Crystal	Case	Method	Remark	Free-surface segregation energy from a substitutional site in bulk CuAl2 (negative if bound) (antisite atom on the TaN fracture surface) [eV]
Cu substituting for Al at the metastable form of the coincidence interface of Al-terminated θ-CuAl2(001) with Ta-terminated WC-type TaN(0001)	Γ = 1/1.08 nm⁻² (antisite atoms), 3:15 surface-cell registry, azimuthal rotation 15°, TaN strained 0.1% and -3.7%	DFT (r2SCAN)	not checked against measurements; an idealized interface, with no sites tried inside the TaN; the clean interface may be only metastable; the host has moments that may be an artifact; the conductor would break within itself first; the fracture surfaces are metastable	-1.04